1. amorphous SiO2 with 4.1 OH per nm², reaction O-[C3H9Si]* + TaCl5 → O-TaCl4* + [C3H9Si]Cl at a full inhibitor layer of (dimethylamino)trimethylsilane (bound by SiMe3(NMe2) + H* → SiC3H9* + C2H7N; 2.8 per nm²), less one molecule per cell,, 1.45 nm² cell, gas at 10 Pa: transition-state theory on rev-vdW-DF2//r2SCAN+rVV10 (remark: not checked against measurements; one patch of a glass that a learned potential made; the slab has a lower form; with estimated vibrations) common logarithm of the net per-site reaction rate in s⁻¹ at 250 °C, competition from other reactions ignored -11.5, common logarithm of the net per-site reaction rate in s⁻¹ at 400 °C, competition from other reactions ignored -9.0, common logarithm of the net per-site reaction rate in s⁻¹ at 550 °C, competition from other reactions ignored -7.5